K₄Re₂OCl₁₀ (I4/mmm) | r²SCAN+rVV10 | mean Bader charge (K) 0.88 e | mean Bader charge (Re) 1.90 e | mean Bader charge (O) -1.02 e | mean Bader charge (Cl) -0.63 e
Li₃Zn₂ (R3̄m) | r²SCAN | mean Bader charge (Li) 0.84 e | mean Bader charge (Zn) -1.26 e